{"formula": "cubic lanthanum oxide", "sg": "Ia-3", "case": "Ti interstitial (Tiᵢ)", "xc": "r2SCAN", "d_NN(Ti–O) at q = +4 [Å]": 1.82, "d_NN(Ti–O) at q = +3 [Å]": 1.92, "d_NN(Ti–O) at q = +2 [Å]": 2.04, "d_NN(Ti–O) at q = +1 [Å]": 2.33, "d_NN(Ti–O) at q = 0 [Å]": 2.29}
{"formula": "α-quartz SiO2", "sg": "P3221", "case": "F on O's site next to S on O's site, charge 0, spin 1/2, about C1 symmetry, nucleus: F with 1 Si at 1.58 Å, part of the defect, 2.88 Å from the atom with the most spin", "xc": "DD-PBE0 on HSE06 geometries", "remark": "this charge is never the stable one", "isotropic part of the fluorine-19 hyperfine coupling [MHz]": -4.18, "anisotropic ¹⁹F hyperfine constant b (A∥ = a + 2b) [MHz]": 1.27, "Voronoi spin population of the atom [electrons]": 0.001}